Q: What does r2SCAN+rVV10 give for Y2InAl2 (space group Cmmm)?
A: The magnetization M is 0.00 μB/atom.

Task: estimate the DFT-r2SCAN result for wurtzite MgTe (space group P63mc) (remark: another defect is cheaper).
Answer: minimum swap energy ΔE_swap over pairs of unlike atoms 7.74 eV

Task: estimate the r2SCANh result for PdSn7W8O32 (space group C2).
Answer: calculated band-gap energy 1.72 eV

Task: estimate the BEEF-vdW result for Nb4O5 (space group P42/nmc).
Answer: magnetization M 0.00 μB/atom

Task: estimate the DFT-r2SCAN result for the (20-21) face of ScCuSi (space group P-62m).
Answer: surface energy γ 1.67 J/m^2

Task: estimate the r2SCANh result for Mg8Al16Ge8PN31 (space group Cm).
Answer: atomic volume 11.2 Å³ per atom

Q: What does DFT-r2SCAN give for the neutral Se vacancy (V_Se) in Mg2SnSe4 (space group Pnma)?
A: The vacancy-induced Δμ_tot is 0.00 μB.

Task: estimate the DFT-HSE06 result for SrNdMgTaO6 (space group Pc) (remark: 4f levels left out).
Answer: calculated minimum vertical gap between the valence and conduction bands 5.96 eV and calculated electronic band gap Eg with SOC included 5.85 eV